Simulation summary

Calculations on Li8Mg (space group I4/mmm) with r²SCAN yield a lowest principal value of ρ_e-ph at room temperature from r2SCAN with any correction for spin-orbit interaction of 12.30 μΩ·cm.
Calculations on antiperovskite Ho3InN with r²SCAN yield a lowest principal value of ρ_e-ph at room temperature from r2SCAN with any correction for spin-orbit interaction of 24.15 μΩ·cm.
Calculations on Na3WN3 (space group Cc) with r²SCAN yield an ion-clamped dielectric constant of 4.21, a lowest optical phonon frequency ω_opt(Γ) of 53 cm-1, a highest optical phonon frequency for q → 0 including the nonanalytic term of 1004 cm-1, a lowest polar transverse optical phonon frequency ω_TO of 53 cm-1 and a Δn(0) of 0.507.
Calculations on BaSb2O6 (space group P-31m) with PBE0 yield an ion-clamped dielectric constant of 3.10, a lowest optical phonon frequency ω_opt(Γ) of 90 cm-1 and a highest optical phonon frequency for q → 0 including the nonanalytic term of 695 cm-1.
Calculations on tetragonal scheelite BiVO4 with r2SCANh yield a theoretical band gap E_g of 3.17 eV.
Calculations on Y3ZrPd12 (space group P4/mmm) with r²SCAN yield a volumetric mass density of 10.07 g/cm³, a signed distance to the hull of all other phases (positive above) of 1 meV atom⁻¹, a cohesive energy of 5.09 eV per atom and a density of states at the Fermi level of 0.25 per eV per atom.
With r²SCAN, we obtain for the (11-20) surface of CeCu2Zn3 (space group P6/mmm) a vacuum work function of 3.75 eV.
Calculations on YbSe2 (space group I4/mcm) with r²SCAN yield a net spin moment of 0.00 μB per atom.
With HSE, we obtain for CaSi2O5 (space group Pbam) a theoretical band gap E_g of 7.27 eV.
With r²SCAN, we obtain for CaY2S3 (space group P-3m1) a net spin moment of 0.00 μB per atom.
Calculations on LaCO (space group C2/m) with Boltzmann equation in r2SCAN yield a mean phonon Γ/ω at room temperature (r2SCAN BTE) of 20.53 %.
With r2SCAN+rVV10, we obtain for Ag2MoCl6 (space group R-3) a net spin moment of 0.22 μB per atom.
Calculations on double perovskite Ca2AlTaO6 with r2SCANh yield a total (electronic + ionic) dielectric constant of 20.8. Experiment gives Ca(Al0.5Ta0.5)O3 (alloy, perovskite, P21/c) a static permittivity of 20 (ceramic, microwave frequency).
Calculations on Li3Au13 (space group Im-3m) with r²SCAN yield a formation enthalpy of -0.27 eV per atom.
Calculations on Fe13Zn3 (space group Pm-3m) with r²SCAN yield a net spin moment of 2.10 μB per atom.
Calculations on Ba12Ir2Au5 (space group C2/m) with r2SCAN, with independent particles yield a k_film(365 nm) of 1.42 and a real part of the film's complex refractive index at 365 nm of 1.61.
With r²SCAN, we obtain for AgGaTeSe (space group Cc) a bulk modulus of 51 GPa.
Calculations on LaPdZnSi2 (space group I-4m2) with linear response in r2SCAN yield a dimensionless e-ph coupling constant of 0.27.
Calculations on Tl3NbO4 (space group Imm2) with r2SCANh yield a net spin moment of 0.00 μB per atom.
With r²SCAN, we obtain for Ca2FeSbO6 (space group P21/m) a bulk modulus of 165 GPa.
With an optimally tuned hybrid (PBE-based), we obtain for half-Heusler LiZnAs (space group F-43m) a tuned SR EXX fraction of 27.0 % and a position variance ⟨r²⟩ − ⟨r⟩² of the tuning Wannier function of 3.69 Å².
Calculations on Fe2Ga3 (space group P-3m1) with r²SCAN yield a volumetric mass density of 7.24 g/cm³, a signed distance to the hull of all other phases (positive above) of 9 meV atom⁻¹, a cohesive energy of 3.67 eV per atom and a density of states at the Fermi level of 0.30 per eV per atom.
Calculations on Y2PdSe (space group R-3m) with r2SCAN+rVV10, from the Fermi surface yield a mean intraband plasma frequency of 3.29 eV.
With HSE, we obtain for Sr2NdTaO6 (space group P21/c) (remark: 4f levels left out) a theoretical lowest direct bandgap of 5.44 eV and a theoretical energy gap including spin-orbit interaction of 5.23 eV.
Calculations on a (101)-oriented surface of Mg2Sn2AsP3 (space group C2) with r2SCAN+rVV10 yield an E_surf of 0.90 J m-2.
With Boltzmann equation in r2SCAN+rVV10, with Ra's mass set to 87.6, we obtain for Ra2MnS3 (space group Pnma) (temperature: 300, mass of: Ra, mass: 87.6) (remark: without scattering by spins) a directionally averaged κ_L at room temperature from the r2SCAN phonon BTE with one element's mass altered of 2.59 W/mK, a r2SCAN Boltzmann-transport lattice thermal conductivity κ_l along the best-conducting direction at room temperature after mass substitution on one element of 3.62 W/mK, a lattice thermal conductivity along the least conductive direction at room temperature (BTE, r2SCAN, one element's atomic mass modified) of 2.01 W/mK, a κ_L,max/κ_L,min at room temperature (r²SCAN, BTE, mass of one element modified) of 1.80, a κ_lat (avg., isotopically pure, 300 K, r2SCAN-BTE, mass of one element modified) of 2.60 W/mK and a r2SCAN phonon thermal conductivity in the a direction at room temperature from Boltzmann transport theory with one element's mass artificially altered of 2.15 W/mK.
With r²SCAN, we obtain for 2H-TaTe2 a width of the energy window where the principal components of Re ε differ in sign of 0.11 eV, a chroma C* of 2, a CIELAB lightness of 66, a color coordinate a* of -1, a b* value of -2 and a lowest of the three principal plasma energies of 1.42 eV.
With r²SCAN, we obtain for double perovskite LiPr2OsO6 a V/N of 12.3 A^3/atom.
With derived from AMSET without the carriers' screening of phonons (r2SCAN's bands fitted to HSE06's, with spin-orbit coupling), and from the phonons' Boltzmann equation (r2SCAN+rVV10), we obtain for AgCd2AlS4 (space group Pmn21) (temperature: 600, bands: hse06, carriers: holes, doping: 19) a peak p-type ZT at 600 K with the lattice thermal conductivity scaled from 300 K of 0.226.
With r²SCAN, we obtain for the (001) surface of SnIrSe (space group P21/c) an E_surf of 1.05 J m-2.
Calculations on gudmundite (FeSbS) with HSE yield a theoretical lowest direct bandgap of 1.70 eV.
Calculations on Bi2MgSnO6 (space group R3) with r²SCAN yield a theoretical band gap E_g of 3.54 eV.